Calculated properties

According to optB86b-vdW, a parallel bilayer of SnSe2 sliding from AbC AbC to AbC BcA stacking (sites lettered from the bottom, anions in capitals) (remark: not checked against measurements; sensitive to the choice of valence shells) has an interlayer binding energy (in AbC AbC stacking) of 21.40 meV/Å², a sliding barrier (out of AbC AbC stacking) of 40.26 meV per unit cell, a sliding barrier per area (out of AbC AbC stacking) of 3.168 meV/Å², a sliding barrier (out of AbC BcA stacking) of 5.25 meV per unit cell and a peak interlayer shear stress (out of AbC AbC stacking) of 556 MPa.

At the HISS level, interstitial C in monoclinic HfO2 in P21/c (net spin 0 μB at charge +4 and 1 μB at charge +3, in a metastable form at charge +3) (remark: one charge is never the lowest (negative U); the carrier changes its orbital on the way; such barriers missed their lab check, and real ones can be far lower) shows a Marcus capture barrier (electron capture at charge +4) of 0.00 eV.